Q: What does r²SCAN + transition-state theory give for oxygen vacancy, low-density amorphous InGaZnO$_4$, 4.75 g/cc (model 4 (168 atoms/cell)) (remark: a learned potential made the glass; not checked against measurements; corrected for the glass's own relaxation)?
A: The log10 of the defect's diffusivity in cm²/s (at 100 °C, Fermi level at the conduction band minimum, with trapping at charge 0) is -18.8, the log10 of the defect's diffusivity in cm²/s (at 200 °C, Fermi level at the conduction band minimum, with trapping at charge 0) is -15.0, the log10 of the defect's diffusivity in cm²/s (at 300 °C, Fermi level at the conduction band minimum, with trapping at charge 0) is -12.7 and the log10 of the defect's diffusivity in cm²/s (at 400 °C, Fermi level at the conduction band minimum, with trapping at charge 0) is -11.0.

Task: estimate the DD-PBE0 + transition-state theory with r²SCAN prefactors result for O-vacancy defect in a-In-Ga-Zn-O of metal composition In:Ga:Zn = 5:1:3 (atomic) (model 5 (168 atoms/cell)) (remark: a learned potential made the glass; not checked against measurements).
Answer: log10 of the defect's diffusivity in cm²/s (at 100 °C, Fermi level at the conduction band minimum, with trapping at charge 0) -20.2, log10 of the defect's diffusivity in cm²/s (at 200 °C, Fermi level at the conduction band minimum, with trapping at charge 0) -16.1, log10 of the defect's diffusivity in cm²/s (at 300 °C, Fermi level at the conduction band minimum, with trapping at charge 0) -13.5 and log10 of the defect's diffusivity in cm²/s (at 400 °C, Fermi level at the conduction band minimum, with trapping at charge 0) -11.7

Q: What does HISS + transition-state theory with r²SCAN prefactors give for an O vacancy in amorphous In-Ga-Zn oxide (In:Ga:Zn = 4:2:3) (168-atom sample no. 5) (remark: a learned potential made the glass; not checked against measurements)?
A: The log10 of the defect's diffusivity in cm²/s (at 100 °C, Fermi level at the conduction band minimum, with trapping at charge 0) is -24.1, the log10 of the defect's diffusivity in cm²/s (at 200 °C, Fermi level at the conduction band minimum, with trapping at charge 0) is -19.1, the log10 of the defect's diffusivity in cm²/s (at 300 °C, Fermi level at the conduction band minimum, with trapping at charge 0) is -15.9 and the log10 of the defect's diffusivity in cm²/s (at 400 °C, Fermi level at the conduction band minimum, with trapping at charge 0) is -13.7.

Q: What does HSE06 + transition-state theory with r²SCAN prefactors give for vacant O site in amorphous In–Zn oxide (In:Zn = 2:1) (sample-averaged value) (remark: a learned potential made the glass; not checked against measurements)?
A: The log10 of the defect's diffusivity in cm²/s (at 100 °C, Fermi level at the conduction band minimum, with trapping at charge 0) is -16.0, the log10 of the defect's diffusivity in cm²/s (at 200 °C, Fermi level at the conduction band minimum, with trapping at charge 0) is -12.8, the log10 of the defect's diffusivity in cm²/s (at 300 °C, Fermi level at the conduction band minimum, with trapping at charge 0) is -10.7 and the log10 of the defect's diffusivity in cm²/s (at 400 °C, Fermi level at the conduction band minimum, with trapping at charge 0) is -9.2.

Task: estimate the HSE06 + transition-state theory with r²SCAN prefactors result for vacant O site in amorphous Ga–Zn oxide (Ga:Zn = 2:1) (model 6 (168 atoms/cell)) (remark: a learned potential made the glass; not checked against measurements).
Answer: log10 of the defect's diffusivity in cm²/s (charge +2, at 100 °C) -16.8, log10 of the defect's diffusivity in cm²/s (charge +2, at 200 °C) -13.6, log10 of the defect's diffusivity in cm²/s (charge +2, at 300 °C) -11.5 and log10 of the defect's diffusivity in cm²/s (charge +2, at 400 °C) -10.0

Q: What does r²SCAN + transition-state theory give for H interstitial in 1:4:1 (In:Ga:Zn) amorphous In-Ga-Zn oxide (model 8 (174 atoms/cell)) (remark: a learned potential made the glass; the activation energy is too high, to judge by measurements)?
A: The log10 of the defect's diffusivity in cm²/s (charge +1, at 100 °C) is -19.7, the log10 of the defect's diffusivity in cm²/s (charge +1, at 200 °C) is -15.6, the log10 of the defect's diffusivity in cm²/s (charge +1, at 300 °C) is -12.9 and the log10 of the defect's diffusivity in cm²/s (charge +1, at 400 °C) is -11.0.

Task: estimate the HISS + transition-state theory with r²SCAN prefactors result for an O vacancy in amorphous In-Ga-Zn oxide (In:Ga:Zn = 3:2:1) (174-atom sample no. 2) (remark: a learned potential made the glass; not checked against measurements; the highest saddle's energy is only estimated; corrected for the glass's own relaxation).
Answer: log10 of the defect's diffusivity in cm²/s (at 100 °C, Fermi level at the conduction band minimum, with trapping at charge 0) -29.2, log10 of the defect's diffusivity in cm²/s (at 200 °C, Fermi level at the conduction band minimum, with trapping at charge 0) -23.0, log10 of the defect's diffusivity in cm²/s (at 300 °C, Fermi level at the conduction band minimum, with trapping at charge 0) -18.9 and log10 of the defect's diffusivity in cm²/s (at 400 °C, Fermi level at the conduction band minimum, with trapping at charge 0) -16.0

Task: estimate the r²SCAN + transition-state theory result for interstitial H in amorphous In-Ga-Zn oxide (In:Ga:Zn = 1:3:6) (154-atom sample no. 7) (remark: a learned potential made the glass; the activation energy is too high, to judge by measurements).
Answer: log10 of the defect's diffusivity in cm²/s (at 100 °C, Fermi level at the conduction band minimum, with trapping at charge -1) -16.2, log10 of the defect's diffusivity in cm²/s (at 200 °C, Fermi level at the conduction band minimum, with trapping at charge -1) -13.1, log10 of the defect's diffusivity in cm²/s (at 300 °C, Fermi level at the conduction band minimum, with trapping at charge -1) -11.0 and log10 of the defect's diffusivity in cm²/s (at 400 °C, Fermi level at the conduction band minimum, with trapping at charge -1) -9.6

Task: estimate the HSE06 (relaxed in HSE06) + transition-state theory with r²SCAN prefactors result for interstitial H in amorphous In-Ga oxide (In:Ga = 1:5) (180-atom sample no. 4) (remark: a learned potential made the glass; the activation energy is too high, to judge by measurements).
Answer: log10 of the defect's diffusivity in cm²/s (charge +1, at 100 °C) -18.8, log10 of the defect's diffusivity in cm²/s (charge +1, at 200 °C) -15.0, log10 of the defect's diffusivity in cm²/s (charge +1, at 300 °C) -12.6 and log10 of the defect's diffusivity in cm²/s (charge +1, at 400 °C) -10.9

Task: estimate the HISS + transition-state theory with r²SCAN prefactors result for O-vacancy defect in a-In-Ga-Zn-O of metal composition In:Ga:Zn = 3:1:1 (atomic) (model 6 (168 atoms/cell)) (remark: a learned potential made the glass; not checked against measurements).
Answer: log10 of the defect's diffusivity in cm²/s (charge +2, at 100 °C) -26.1, log10 of the defect's diffusivity in cm²/s (charge +2, at 200 °C) -20.6, log10 of the defect's diffusivity in cm²/s (charge +2, at 300 °C) -17.0 and log10 of the defect's diffusivity in cm²/s (charge +2, at 400 °C) -14.5

Task: estimate the DD-PBE0 + transition-state theory with r²SCAN prefactors result for O-vacancy defect in a-In-Ga-Zn-O of metal composition In:Ga:Zn = 2:3:1 (atomic) (model 1 (174 atoms/cell)) (remark: a learned potential made the glass; not checked against measurements).
Answer: log10 of the defect's diffusivity in cm²/s (at 100 °C, Fermi level at the conduction band minimum, with trapping at charge 0) -28.7, log10 of the defect's diffusivity in cm²/s (at 200 °C, Fermi level at the conduction band minimum, with trapping at charge 0) -22.8, log10 of the defect's diffusivity in cm²/s (at 300 °C, Fermi level at the conduction band minimum, with trapping at charge 0) -18.9 and log10 of the defect's diffusivity in cm²/s (at 400 °C, Fermi level at the conduction band minimum, with trapping at charge 0) -16.2

Task: estimate the DD-PBE0 + transition-state theory with r²SCAN prefactors result for O-vacancy defect in a-In-Ga-Zn-O of metal composition In:Ga:Zn = 1:3:2 (atomic) (model 1 (168 atoms/cell)) (remark: a learned potential made the glass; not checked against measurements; corrected for the glass's own relaxation).
Answer: log10 of the defect's diffusivity in cm²/s (charge +2, at 100 °C) -24.1, log10 of the defect's diffusivity in cm²/s (charge +2, at 200 °C) -19.3, log10 of the defect's diffusivity in cm²/s (charge +2, at 300 °C) -16.2 and log10 of the defect's diffusivity in cm²/s (charge +2, at 400 °C) -14.0